Simulation summary

| Compound | System | Method | Remark | Result |
|---|---|---|---|---|
| amorphous Ga-Zn oxide (Ga:Zn = 1:2) | Zn atom (bonded to 4 O; 2.41 Å from the defect) at interstitial H (charge +1; as a hydroxyl; nearest metals Zn at 2.3 Å, Zn at 2.4 Å, Ga at 2.6 Å, Zn at 2.7 Å and Zn at 3.1 Å) | DFT (r2SCAN) | such values missed their lab check; a learned potential made the glass; includes a lasting rearrangement of the glass | quadrupole coupling C_Q of ⁶⁷Zn -19.1 MHz; field-gradient asymmetry η 0.43 |
| the transition state of the gas-phase protolysis W(NH2)Cl4 + NH3 → W(NH2)2Cl3 + HCl | doublet path | ωB97X-D3(BJ) | - | H-Cl distance (forming bond) 1.33 Å; H-Cl Mayer bond order (forming bond) 0.83 |
| zircon (ZrSiO4) | Na dopant on a Zr site, with the pure elements as reservoirs | r2SCAN with HSE06 band edges | an unsure finite-size correction; not checked against measurements | formation energy with Fermi level in mid gap 8.42 eV; most stable charge with Fermi level in mid gap -3 e |
| GaN(0001), with NH2 on three in four of the top Ga atoms and NH3 on the rest, after replacing 8.6 NH2 per nm² by Cl | 1.05 nm² cell | r2SCAN+rVV10 | the polar slab has an unscreened field | number of broken back bonds in the cell 0 |